Calculations on the initial uptake of tricarbonyl(trimethylenemethane)ruthenium after the inhibitor 3-hexyne (100 Pa; a layer with a one-molecule gap in each cell wherever it stays) on clean Ru(0001) vs. amorphous Ta2O5 with 4.7 OH/nm² (partial pressure of the precursor: 10 Pa) with transition-state theory on r2SCAN+rVV10 (no better than guessing on published processes) (remark: this method missed its lab check on sticking probabilities; first steps on ideal surfaces, not a film's selectivity; one patch of a glass that a learned potential made; the limits are for a further step that takes 1 s or no time; the slab has a lower form; this approach missed its lab check on selectivity; uptake on Ru(0001) is rough; uptake on Ta2O5 may be too low) yield a lower limit of log10 of the uptake rate on Ru(0001) over that on Ta2O5 (150 °C) of -4.8, a lower limit of log10 of the uptake rate on Ru(0001) over that on Ta2O5 (250 °C) of -3.9, a lower limit of log10 of the uptake rate on Ru(0001) over that on Ta2O5 (350 °C) of -3.3, a upper limit of log10 of the uptake rate on Ru(0001) over that on Ta2O5 (150 °C) of -3.7, a upper limit of log10 of the uptake rate on Ru(0001) over that on Ta2O5 (250 °C) of -0.4 and a upper limit of log10 of the uptake rate on Ru(0001) over that on Ta2O5 (350 °C) of 1.1.